Computed values

r2SCAN gives RhNiO3 [R-3] a volume per atom of 10 A^3/atom.